DFT results

When a surface In atom (bonded to 3 As, and to S of the adsorbate; 0.2 Å below the adsorbate-free surface's top heavy atom) beside the adsorbed product of the step H2S → SH* + H* (H2S dissociates at a bond to H) on clean InAs(110) slab (coverage 0.64 per nm²) is calculated with r²SCAN on r²SCAN+rVV10 geometries (remark: the product may have lower forms), the Bader atomic charge q(In) in the electronic ground state is 0.93 e and the Bader charge of In with the core hole (hole charge included) is 1.05 e.
When a surface In atom (bonded to 4 O, and to 2 F of the adsorbate; 1.2 Å below the adsorbate-free surface's top heavy atom) beside reacted F2 (split into 2 × F (on In)) on clean (111) facet of bixbyite-structured In₂O₃ (coverage 0.56 per nm²) is calculated with r²SCAN on r²SCAN+rVV10 geometries (remark: other products may be lower), the Bader atomic charge q(In) in the electronic ground state is 2.00 e and the Bader charge of In with the core hole (hole charge included) is 2.42 e.
When O on P's site next to P on In's site in zinc-blende InP (F-43m) (charge +1, atom: In with 1 O at 2.17 Å and 3 P at 2.55 to 2.58 Å, 2.2 Å from the defect) is calculated with r²SCAN, the ground-state q_Bader(In) is 1.02 e and the Bader charge difference Δq of In (defective minus pristine crystal) is 0.20 e.
We ran r²SCAN on vacancy-assisted indium migration in hexagonal niobium disilicide (P6₂22) (on Si's site, paired with a vacancy of Si) and found that its Q_B(In, TS) from Bader charge analysis is 0.02 e, its magnetic moment of In at the transition state is 0 μB, its transition-state relaxation volume is 9.8 Å³, its closest In-Si contact in the saddle-point configuration is 2.64 Å and its closest In-Nb contact in the saddle-point configuration is 2.73 Å.
When an In atom (in CH3In; bonded to C, and to 3 O of the surface) of the adsorbed product of the step O-H* + O-InMe2* → (O)2InMe* + CH4 (earlier: InMe3 binds at O-H and loses Me as CH4) on hydroxyl-terminated wurtzite ZnO(0001) with bridging OH at a surface density of 5.6 nm⁻² (coverage 0.92 per nm²) is calculated with r²SCAN on r²SCAN+rVV10 geometries (remark: the slab has an unscreened polarization field; the product may have lower forms), the Bader atomic charge q(In) in the electronic ground state is 1.59 e, the Bader charge of In with the core hole (hole charge included) is 1.97 e and the screening electrons gained by the adsorbate with the core hole (Bader count, which overstates charge transfer) is 0.41.